Within r²SCAN + Boltzmann transport with a constant mean free path, ZrAs (Fm-3m) (r2SCAN structure) (remark: not checked against measurements; the lattice has imaginary phonons at 295 K in one or more functionals) is found to have a Δρ⊥/ρ0 (orbital, averaged over three axes, Bλ = 100 T·nm) of 0.42 %, a Δρ⊥/ρ0 (orbital, averaged over three axes, Bλ = 1000 T·nm) of 12 %, a three-axis-averaged longitudinal orbital magnetoresistance at Bλ = 100 T·nm of 0.14 % and a three-axis-averaged longitudinal orbital magnetoresistance at Bλ = 1000 T·nm of 2.9 %. Within r²SCAN+rVV10, Y,Ti-codoped polar orthorhombic (Pca2_1) HfO₂ with Y on 6.25% and Ti on 3.12% of the cation sites and compensating vacancies on 1.56% of the O sites (mechanically free, single SQS configuration Hf₂₉Y₂TiO₆₃, uniform polarization flip, spacer layers turn polar and polar layers turn into spacers) (remark: not checked against measurements; another path to the same state is lower) is found to have an energy barrier to polarisation reversal, ΔEb of 89.3 meV per formula unit. A surface Si atom (bonded to 3 Si, and to C of the adsorbate; 0.6 Å below the adsorbate-free surface's top heavy atom; one of 2 alike) beside intact adsorbed CH2 on H-covered Si(100)-p(2×1) with all dimers doubly occupied (one H per dimer Si) (coverage 0.85 × 10¹⁴ cm⁻²) was studied in HSE06 ΔSCF on r²SCAN+rVV10 geometries (remark: at best metastable, as a reacted form is lower; a bond of the surface opens), where its BE(Si 2p3/2) relative to E_vac of the surface prior to adsorption (single-line experimental calibration) equals 104.11 eV and its ΔEB(Si 2p3/2) relative to the substrate line equals 0.19 eV. The reaction As (second layer) + Si (top layer) → As (top layer) + Si (second layer) (direct exchange between the top two layers; the two bonded atoms swap places directly, with no adatom or vacancy to help) on clean Si(001)-2×1, strained by −3.0% in its plane (2.22 nm² cell) was studied in r²SCAN+rVV10 (remark: not checked against measurements; a bare dimer is flat rather than buckled in some state), where its ΔE‡ equals 0.99 eV, its energy barrier of the reverse step equals 2.03 eV and its Ea,overall (largest energy increase from any state to a later one) equals 0.99 eV. Within transition-state theory on optB88-vdW//r²SCAN+rVV10, tetrakis(ethylmethylamido)hafnium adsorbed on a full inhibitor layer of trimethoxy(propyl)silane (bound by Si(nPr)(OMe)3 → SiC5H13O2* + CH2O* + ½ H2; 2.0 per nm²), less one molecule per cell, on clean tungsten (110) surface (1.48 nm² periodic slab model) (remark: not checked against measurements; the reference layer relaxed to a lower form; with estimated vibrations) is found to have an Ea(molecular desorption, 250 °C) in the Arrhenius rate law of 1.48 eV, a decadic logarithm of the molecular desorption rate constant in s⁻¹ at 150 °C of 2.8, a decadic logarithm of the molecular desorption rate constant in s⁻¹ at 250 °C of 6.2 and a decadic logarithm of the molecular desorption rate constant in s⁻¹ at 350 °C of 8.5. the reaction CH3CH2C(O)CHCCC* + O* → CH3CHC(O)CHCCC* + OH* on Ir(211) was studied in optB88-vdW//rev-vdW-DF2 (remark: not checked against measurements), where its reaction energy with each species adsorbed separately equals -0.02 eV. Within rev-vdW-DF2, an adatom of Au on the S face on free-standing monolayer MoSSe (Janus 2H) (remark: not checked against measurements) is found to have a binding energy of the free neutral atom to the sheet (positive if bound) of 0.95 eV. polar orthorhombic (Pca21) Hf₀.₅Zr₀.₅O₂ with C on 6.25% of the cation sites (zero pressure, one Hf₁₅Zr₁₅C₂O₆₄ SQS) was studied in r²SCAN+rVV10, where its crystal volume per cation-sublattice site equals 33.52 Å^3 and its average polar anion displacement relative to the fluorite structure equals 0.264 Å. the gas-phase reaction AsH2(iPr) → AsH + C3H8 was studied in ωB97M(2)//ωB97M-V (remark: not checked against measurements; the products need a change of spin), where its enthalpy of activation at 298 K (one step) equals 201.5 kJ/mol. a 5-layer stack of WSe2 in AbA CaC AbA BaB AcA stacking (registry given bottom first, anions in caps) was studied in HSE06 on r²SCAN+rVV10 geometries (remark: not checked against measurements), where its avg. ESP at layer 2 atoms minus avg. ESP at layer 1 atoms (bottom-up numbering) equals 51.0 mV, its avg. ESP at layer 3 atoms minus avg. ESP at layer 2 atoms (bottom-up numbering) equals -44.3 mV, its avg. ESP at layer 4 atoms minus avg. ESP at layer 3 atoms (bottom-up numbering) equals -1.1 mV and its avg. ESP at layer 5 atoms minus avg. ESP at layer 4 atoms (bottom-up numbering) equals -51.4 mV. A C interstitial (Cᵢ) in wurtzite aluminium nitride (P6₃mc, hexagonal) (lowest-energy configuration for each charge state) was studied in DFT-HSE06 (remark: the spin is unsure; not checked against measurements), where its V_rel (q = 0) equals 13.1 Å^3, its rate of change of formation energy with (001) in-plane biaxial tensile strain at charge 0 equals -243 meV/%, its dE_f/dε for uniaxial stress ∥ [100] (ε > 0 in tension, q = 0, min. over orientations) equals -101 meV/% and its rate of change of the formation energy with uniaxial-stress tensile strain along [100], q = 0, highest value over orientations equals -56 meV/%. Within HSE06 ΔSCF on r²SCAN+rVV10 geometries, a Hf atom (in C6H18HfN3; bonded to 3 N, and to 2 O of the surface) of reacted Hf(NMe2)4 (split into C6H18HfN3 (on Hf and O) and C2H7N (with H from the slab, with no bond to the surface)) on hydroxylated monoclinic HfO2(-111), with 2.3 terminal OH and 2.3 bridging OH per nm² (coverage 0.76 per nm²) (remark: its lab check passed, but had no case like this; other products may be lower; less sure for a transition metal in a compound) is found to have a ΔEB(Hf 4f7/2) relative to the substrate line of -0.74 eV. Within rev-vdW-DF2, a 5-atom W cluster on monolayer MoS2 (unreacted with the surface) (remark: the same calculation in r2SCAN+rVV10 missed its lab check; rests on an intact structure that is metastable against reacting with the surface; the flat form isn't level) is found to have an energy of the heaped or upright form less the flat-lying form of -2.41 eV. the reaction WCl₂(OH)(g) → WCl(OH)(g) + Cl(g) was studied in B2GP-PLYP-D3(BJ)//ωB97X-D3(BJ) (remark: not checked against measurements; a ground state's spin is unsure), where its bond dissociation energy at 0 K equals 4.23 eV. the gas-phase dissociative ionization e⁻ + GeBrI3 → GeI3⁺ + Br + 2 e⁻ was studied in PBE0-D3(BJ)//ωB97X-D3(BJ) (remark: not checked against measurements), where its 0 K thermochemical threshold energy equals 10.52 eV. Within PBE0-D3(BJ)//ωB97X-D3(BJ), the gas-phase dissociative electron attachment e⁻ + RuCl2(CO)4 → RuCl(CO)4⁻ + Cl (remark: not checked against measurements) is found to have a 0 K thermochemical threshold energy of 0.27 eV. Within DFT-r2SCAN, an O atom (bonded to 2 In and 1 Ga; 3.60 Å from the defect) at interstitial H (charge +1; as a hydroxyl; nearest metals Zn at 2.3 Å, Zn at 2.5 Å, In at 2.7 Å, Ga at 2.9 Å and Ga at 3.0 Å) in a-InGaZnO (In:Ga:Zn = 2:2:1) (remark: such values missed their lab check; a learned potential made the glass; includes a lasting rearrangement of the glass) is found to have a ¹⁷O C_Q of 3.51 MHz and a ηQ of 0.66. Within RPBE//rev-vdW-DF2, breakdown of C₂H₅ already adsorbed on Al/Co-terminated CoAl(110) into CH₃* and CH₂* (remark: not checked against measurements) is found to have a reaction energy with each species adsorbed separately of 0.19 eV. An S atom (bonded to N of the surface; accepting 2 H bonds from N) of adsorbed atomic S on β-Si₃N₄(0001) (6.0 NH₂/nm², 6.0 NH/nm²) (coverage 0.67 × 10¹⁴ cm⁻²) was studied in r²SCAN+rVV10 (remark: at best metastable, as a reacted form is lower), where its S–N bond length to the surface equals 1.82 Å, its minimum H···A hydrogen-bond distance with this atom as acceptor A and N as donor equals 2.63 Å and its vertical distance above the highest heavy atom of the adsorbate-free surface equals 1.5 Å. t-Hf₀.₅Zr₀.₅O₂ (P42/nmc) (εxx = εyy = -2% referred to the polar phase's (001) plane, this phase's own lowest-energy orientation, one SQS realization, Hf₁₆Zr₁₆O₆₄) was studied in r²SCAN+rVV10, where its mean Hf charge state from Bader partitioning, positive for electron loss equals 2.74 e, its mean Zr charge state from Bader partitioning, positive for electron loss equals 2.70 e and its mean O charge state from Bader partitioning, positive for electron loss equals -1.36 e. A Sb-on-N substitution (Sb_N) in alpha-gallium mononitride (charge +2, spin 1, about C1 symmetry, nucleus: N with 4 Ga at 1.91 to 1.98 Å, 3.16 Å from the atom with the most spin) was studied in DFT-HSE06 (remark: the ground state is unsure), where its p contribution to the site's PAW-sphere spin magnetisation equals 0.073 electrons. GaN (P63mc) with Ge on 2.78% of the Ga sites (1.2×10²¹ cm⁻³) (periodic array of neutral dopants, at the undoped r2SCAN lattice, no spin-orbit coupling) was studied in TASK on r²SCAN geometries (remark: not checked against measurements), where its carrier group velocity at the Fermi surface divided by that of the pristine host band, corrected for the array's zone folding equals 1, its Fermi-surface spectral weight of the unfolded band equals 96 %, its germanium admixture in the band at the Fermi energy equals 3.4 % and its percentage contribution of the replaced atom to the undoped band at the Fermi level equals 1.0 %. Within HSE06-D3(BJ) on r²SCAN+rVV10 geometries, a two-quintuple-layer α-In₂Se₃ slab (tetrahedral sides away from the van der Waals gap) during interlayer slip from AbBcA-BaCcB to AbBcA-CbAaC (ε_biaxial = -4%, registry given bottom first, anions in caps) (remark: not checked against measurements; a layer's own planes slip at some shifts, so it may keep its form only by symmetry) is found to have a change in the electrostatic potential discontinuity, top-side minus bottom-side vacuum of -22.9 mV and a switchable vertical polarization in 2D (half the absolute difference in areal dipole density between the two states) of 0.101 pC/m. Within HSE06 on r²SCAN geometries, an H atom (neighbours Zn at 1.67 Å (which has 3 O), Zn at 1.71 Å (4 O); nearest O at 2.44 and 2.55 Å) at interstitial H (charge -1; as H on metal; nearest metals Zn at 1.7 Å, Zn at 1.7 Å, Zn at 2.6 Å, Zn at 2.6 Å and Zn at 2.7 Å) in amorphous In-Zn-O with In:Zn = 1:3 (remark: such values missed their lab check, which had only other elements; a learned potential made the glass; usually not the lowest form at this charge) is found to have a ²H quadrupolar coupling constant (C_Q) of 0.053 MHz and a ηQ of 0.54. Within PBEsol ΔSCF on r²SCAN+rVV10 geometries, a surface Rh atom (bonded to 9 Rh, and to S of the adsorbate; 0.1 Å above the adsorbate-free surface's top heavy atom; one of 2 alike) beside intact adsorbed SO2 on bare Rh(111) (coverage 1.01 per nm²) is found to have a binding energy of the Rh 3d5/2 photoemission line (zero at the Fermi level, calibrated using one measured line) of 307.03 eV and a ΔEB(Rh 3d5/2) relative to the substrate line of -0.19 eV. the sublimation Sn3(Me)6S3(s) → Sn3(Me)6S3(g) (8 formula units per primitive cell of the P21/c molecular crystal) was studied in r²SCAN+rVV10//rev-vdW-DF2 (remark: the same calculation in rev-vdW-DF2 missed its lab check on differences between like compounds), where its vibrationless sublimation energy Δ_subE at 0 K equals 119.7 kJ/mol and its enthalpy of sublimation at 298 K, estimated as the static sublimation energy minus 2RT equals 114.8 kJ/mol. P substituting for Cu at the (101)[010] symmetric tilt grain boundary in θ-CuAl₂ (solute coverage of 1.08 nm⁻²) was studied in DFT-PBEsol (remark: not checked against measurements; a lower structure of the clean boundary exists; the solute's site lies off the boundary plane), where its segregation energy from the same sort of site in bulk CuAl₂ (negative if bound) at the most stable site equals 0.23 eV. Within LAK on r²SCAN geometries, a Zn atom (bonded to 4 O; 2.31 Å from the defect) at interstitial H (charge -1; as a hydroxyl; nearest metals Zn at 2.3 Å, Zn at 2.4 Å, In at 2.5 Å, In at 2.7 Å and In at 3.3 Å) in amorphous In-Ga-Zn oxide (In:Ga:Zn = 2:1:2) (remark: such values missed their lab check; a learned potential made the glass; metals trap two of the electrons, and in HSE06 such forms are almost never as stable as charge +1; includes a lasting rearrangement of the glass; the sign means little, as η is near 1) is found to have a ⁶⁷Zn quadrupolar coupling constant C_Q of 21.4 MHz. Within transition-state theory on rev-vdW-DF2//r²SCAN+rVV10, the reaction HfCp(NMe2)3 → C11H22HfN3* + H* (by C-H scission; HfCp(NMe2)3 = (cyclopentadienyl)tris(dimethylamido)hafnium) at a full inhibitor layer of acetic acid (bound by AcOH → C2H3O2* + ½ H2; 6.7 per nm²), less one molecule per cell, on bare Cu(111) (1.48 nm² cell, gas at 10 Pa) (remark: not checked against measurements; a product has no bond to the surface, and might desorb; an unconfirmed saddle; with estimated vibrations) is found to have a decadic logarithm of the reverse reaction rate constant, k in s⁻¹, at 250 °C of 9.0. Ru at the coincidence interface of Cu(111) with Ru(0001) (most stable site, one solute atom per 0.72 nm², matched at 13:12 surface cells, rotated by 16.1°, Ru strained by -2.7% and -2.7%) was studied in DFT-r2SCAN (remark: an idealized interface, with no sites tried inside the Ru), where its d_min(Ru-Cu) at the Ru solute equals 2.48 Å, its minimum Ru-Ru distance from the solute equals 2.51 Å, its Bader charge of the ruthenium solute equals -0.16 e, its Hirshfeld magnetic moment of the Ru solute equals 0.00 μB and its Voronoi cell volume of the Ru solute equals 12.5 Å^3. Within HISS, a single H trapped at an O vacancy in amorphous In–Ga–O with an In:Ga cation ratio of 1:2 (EF = E_CBM, μ referenced to ½O₂ and ½H₂) (remark: a learned potential made the glass; not checked against measurements; some of its traps are shallow in r2SCAN, and may ionise in a larger cell) is found to have a std. dev. of formation energy over sites, q = -1 of 0.63 eV. the Cl₂ + In(OH)₂(AsH₂)(H₂O) reaction yielding AsH₂Cl + InCl(OH)₂(H₂O) in water (1 mol dm⁻³ in pure water, undissociated forms, no explicit solvent) was studied in DLPNO-CCSD(T)/CBS//B3LYP-D4 plus ωB97M-V/SMD solvation (remark: checked against only a few measurements), where its G(products) − G(reactants) at 25 °C equals -259.7 kJ/mol.